crystal & case & theory & remark & lower-bound log10 uptake selectivity (rate on H-terminated Si over rate on Si$_3$N$_4$) at 250 °C & lower-bound log10 uptake selectivity (rate on H-terminated Si over rate on Si$_3$N$_4$) at 400 °C & lower-bound log10 uptake selectivity (rate on H-terminated Si over rate on Si$_3$N$_4$) at 550 °C & upper bound of log₁₀ of the uptake rate on hydrogen-terminated silicon relative to Si$_3$N$_4$ at 250 °C & upper bound of log₁₀ of the uptake rate on hydrogen-terminated silicon relative to Si$_3$N$_4$ at 400 °C & upper bound of log₁₀ of the uptake rate on hydrogen-terminated silicon relative to Si$_3$N$_4$ at 550 °C \\
\hline
Si(100)-(2×1), with one H on each dimer atom versus amorphous Si3N4 with 4.3 NH2 and 4.3 NH per nm² & initial uptake of Si2Cl6 with no inhibitor, precursor at 10 Pa & transition-state theory on r2SCAN+rVV10 (no better than guessing on published processes) & this method missed its lab check on sticking probabilities; first steps on ideal surfaces, not a film's selectivity; one patch of a glass that a learned potential made; the limits are for a further step that takes 1 s or no time; the slab has a lower form; this approach missed its lab check on selectivity & -17.0 & -12.8 & -10.1 & -13.9 & -10.3 & -8.1 \\